Simulation summary

surface reaction CHCHCHCHCHCC* + O* ⟶ CCHCHCHCHCC* + OH* on the Mo(110) slab by rev-vdW-DF2 -> d(C–H) at the transition state for the bond being cleaved 1.49 Å, length of the forming H-O bond in the transition state 1.23 Å, absolute value of the transition-state imaginary frequency, frozen slab 1407 1/cm, q_Bader(ads) at the TS -3.44 e, ΔZPE‡ (forward) -0.11 eV
the reaction CH2CH2CCCHCHC* + O* → CHCH2CCCHCHC* + OH* on Ir(211) by rev-vdW-DF2 -> d(C–H) at the transition state for the bond being cleaved 1.44 Å, length of the forming H-O bond in the transition state 1.25 Å, absolute value of the transition-state imaginary frequency, frozen slab 1672 1/cm, q_Bader(ads) at the TS -1.32 e, ΔZPE‡ (forward) -0.17 eV
surface reaction CCHCH₂CCCH₂CH₂CHO* + O* ⟶ CCHCH₂CCCH₂CH₂CO* + OH* on the Ru(0001) slab by rev-vdW-DF2 (remark: a lower path, on which other bonds change too, may exist) -> d(C–H) at the transition state for the bond being cleaved 1.51 Å, length of the forming H-O bond in the transition state 1.35 Å, absolute value of the transition-state imaginary frequency, frozen slab 1460 1/cm, q_Bader(ads) at the TS -2.05 e, ΔZPE‡ (forward) -0.13 eV
reaction Rh(EtCp)(chd)* → Rh(cyclo[C(CHCH3)CHCHCHCH])(chd)* + H* on Rh(211), chd: 1,3-cyclohexadiene by rev-vdW-DF2 -> d(C–H) at the transition state for the bond being cleaved 1.45 Å, absolute value of the transition-state imaginary frequency, frozen slab 822 1/cm, q_Bader(ads) at the TS -0.13 e, ΔZPE‡ (forward) -0.16 eV